First-principles data

cuprous bromide-IV in P4/nmm by LDA -> energy relative to the P63/mmc structure -53.67 meV/atom
MgHfH3 in Cmcm by PBEsol -> volume 10 Å³/atom
FeCoB2 in I-4m2, under uniaxial strain of +1% in the [100] direction by MACE-MPA-0 (machine-learned potential) -> volume 8 Å³/atom
MnCo2NiAl4 in Cmmm, Cmmm chemical order, 71% hetero-pairs by revPBE (remark: doubtful: it includes the strain energy of another functional's geometry) -> energy of formation -0.5 eV/atom
ZrTiGe2Si2 in P2 by r2SCAN -> volume 16 Å³/atom
Cd2GeZnO4 in Amm2, pressurized to 6 GPa by LDA -> volume 12 Å³/atom
Mo3WS8 in Pmm2, +1.6% (010) biaxial strain by PBE+D3(BJ) -> calculated smallest direct gap 1.318 eV
La2Pd2ZnSn in Pc by vdW-DF -> density of states within about 0.4 eV of the Fermi level 0.693 states/eV per atom
LiInPI in R3m, pressurized to 1 GPa by PBEsol -> volume 24 Å³/atom
SiO2 in Ama2, +2% biaxial strain in the (100) plane, other dimensions held by PBEsol -> lowest optical phonon at the zone centre (negative if imaginary) 36.74 cm⁻¹, mean electronic relative permittivity 2.162, long-wavelength refractive index (mean over directions) 1.470; vs observed: unstrained SiO2 (amorphous): electronic permittivity 2.13, refractive index 1.46 (infrared)
GaVGe2 in R3m by revPBE -> energy of formation 0.2 eV/atom
SrHfO3 (strontium hafnate) in P4/mbm by r2SCAN -> energy of formation -3.7 eV/atom; vs observed: SrHfO3 (monoclinic): formation enthalpy -1783.6 kJ/mol, or -3.6972 eV/atom (298 K)
HfGeSiO6 in P2 by PBE -> lattice constant a 5.359 Å, lattice constant b 6.138 Å, lattice constant c 5.651 Å, density 3.771 g/cm³, mean distance to the nearest neighbour 1.705 Å, β of the conventional cell 117.3 °
SnGe4STe4 in R3m by HSE06 -> calculated band gap 1.0 eV
RbLi2CuS2 in P-6m2 by PET-OMAD-S (machine-learned potential) -> energy of formation -0.3 eV/atom
LaVO2S in P4/mmm by PBEsol (remark: doubtful) -> net moment 0.2 μB/atom
Mn21In2B6 in Fm-3m by PBE -> largest spin moment on one atom 2.200 μB
zinc-blende SiGe by HSE06 -> calculated smallest direct gap 2.573 eV
In4Ga2Se5S, sheet, -1.5% biaxial strain in its plane by PBE+D3 -> hole mass (harmonic mean over directions) 2.620 m_e
K2AuAs in Cmcm, +2% (001) biaxial strain by PBEsol (remark: without LO-TO splitting) -> top optical phonon 211 cm-1
GeSi2 in Cm, pressurized to 2 GPa by PBE -> volume 21 Å³/atom
Ba3Sn2 in P4_32_12, under uniaxial strain of +0.5% in the [001] direction by PBE0@PBE -> calculated smallest direct gap 1.619 eV
Ba4BiAs in Cmcm, +1.5% biaxial strain in the (100) plane by WC -> volume 40 Å³/atom
InGaAsSb in Pmm2 by PBE -> shear modulus (Hill average) 26.12 GPa, Young's modulus (Hill average) 65.89 GPa
InGaAlP3 in Imm2, +3% (001) biaxial strain by GFN1-xTB (tight binding) -> volume 24 Å³/atom
CsLiH4SO5 in Cm by PBE -> energy of formation -1.4 eV/atom
wurtzite boron nitride by r2SCAN+D4 -> lowest optical phonon at the zone centre (negative if imaginary) 487.9 cm⁻¹, mean electronic relative permittivity 4.456; vs observed: BN (phase not stated): electronic permittivity 4.5 (optical dielectric constant)
CdSe5 in Pmn2_1 by PBE+D4 -> volume 32 Å³/atom
Pb2ZnS2Se in P3m1 by PET-OMAD-S (machine-learned potential) (remark: without LO-TO splitting) -> top optical phonon 260 cm-1
SrBiSbO6 in P312 by PBE -> lowest optical phonon at the zone centre (negative if imaginary) 104.5 cm⁻¹, mean electronic relative permittivity 4.053, long-wavelength refractive index (mean over directions) 2.013
GeSi2O6 in C2 by HSEsol -> calculated smallest direct gap 6.575 eV
SnCdO2 in P4mm by LDA -> energy of formation -1.2 eV/atom